Calculated properties

When BaCd2Al in Cmcm is calculated with DFT-LDA, the electronic density of states near the Fermi level (within about 0.2 eV) is 0.597 states/eV per atom. When Pt2VS2Se4 in P-3m1 (alternating spin-up and spin-down (10-10) planes) is calculated with DFT-LDA (remark: doubtful: it includes the strain energy of another functional's geometry), the energy difference E − E_FM (reference initialized as FM) is 86.90 meV per V atom.